AuCoP (P4/nmm) by PBEsol+SOC → density of states within about 0.2 eV of the Fermi level 0.814 states/eV per atom
rutile NbO2, on the lattice of MoO2 by r2SCAN meta-GGA → density of states within about 0.2 eV of the Fermi level 0.781 states/eV per atom
Ti3Ru (Cmcm) by sX-LDA → density of states within about 0.2 eV of the Fermi level 0.738 states/eV per atom
Ga3AlNAs3 (Amm2) by DFT-LDA → density of states within about 0.2 eV of the Fermi level 0.119 states/eV per atom
Ta4Mo3 (I4/mmm) by MS-PBEl → density of states within about 0.2 eV of the Fermi level 0.792 states/eV per atom
HfZr2 (P6/mmm) by SOGGA → density of states within about 0.2 eV of the Fermi level 0.762 states/eV per atom, mean Fermi velocity 3.813 10⁵ m/s
ScNiGe (P-62m) by r2SCAN meta-GGA → density of states within about 0.2 eV of the Fermi level 0.560 states/eV per atom
Ti3AlC (Pm-3m) by r2SCAN meta-GGA → density of states within about 0.2 eV of the Fermi level 0.570 states/eV per atom